| Formula | Symmetry | System | Functional | Remark | Result |
|---|---|---|---|---|---|
| Rb4Au2SbP | Amm2 | - | r2SCAN+rVV10 | - | effective mass of electrons 0.42 m_e |
| Ge(SH)2S | Imm2 | - | r2SCAN+rVV10 shifted to the HSE06 gap | - | index of refraction along a at a wavelength of 589 nm 2.27; b-axis refractive index at 589 nm 2.16; refractive index along the c axis at 589 nm 2.22 |
| WCr5Ir6 | P2/m | - | r2SCAN | - | W 5d PDOS per atom integrated over occupied states 4.8; occupied W 5d band centre relative to E_F -3.54 eV; Cr 3d PDOS per atom integrated over occupied states 5.0; occupied Cr 3d band centre relative to E_F -2.04 eV; Ir 5d PDOS per atom integrated over occupied states 7.9; occupied Ir 5d band centre relative to E_F -3.32 eV |
| Eu3Mg5Si5 | Pnma | Mössbauer hyperfine parameters of 151Eu | r2SCAN | - | mean isomer shift δ with respect to EuF3 -9.7 mm/s |
| K3In4Br8 | C2/m | - | HSE06 | - | magnitude of the largest In magnetic moment within atomic spheres 0.34 μ_B |
| CsTlPbS2 | C2/m | - | r2SCAN+SOC | - | E_g (r2SCAN+SOC) 1.23 eV |
| ScRh3Al2 | P-3m1 | - | r2SCAN | metallic, and in good metals electrons carry most of the heat | Pugh's ratio B/G 1.89; longitudinal sound velocity v_L 6.39 km s⁻¹; speed of sound (transverse waves) 3.56 km s⁻¹; average acoustic velocity 3.96 km s⁻¹; T_D 486 K; lower limit of lattice thermal conductivity 1.3 W/(m·K) |
| Tl2RuBr2Cl4 | C2/m | - | HSE06 | - | calculated E_g (direct) 1.54 eV |
| CrRu4Al3 | P4/mmm | - | r2SCAN | - | ω_p 4.63 eV; rms band velocity at the Fermi level 4.36 ×10⁵ m/s; bulk resistivity × electron mean free path 12.1 ×10⁻¹⁶ Ω m²; minimum plasma energy ħω_p 1.46 eV; ω_p,max 5.57 eV; ρ_0λ along the best axis 8.56 ×10⁻¹⁶ Ω m² |
| La2IrAu3Al4 | P-4m2 | - | r2SCAN | - | hyperbolic bandwidth 0.00 eV; interband ε_2 averaged over 800–2500 nm 37 |
| Sr3Ru4Ge4 | I-43m | - | r2SCAN | - | L* (CIELAB colour) 70; CIELAB a* 6; b* coordinate in CIELAB colour space 3; C* 7 |
| K5H4Br | R-3m | - | r2SCAN+rVV10 | - | m_e* (DOS) 1.5 m_e; effective density of states in the conduction band at room temperature 4.7e+19 cm⁻³; CB1–CB2 separation 0.36 eV; effective mass of holes 9.1 m_e; hole density-of-states effective mass 9.7 m_e; 300 K effective density of valence-band states N_V 7.5e+20 cm⁻³ |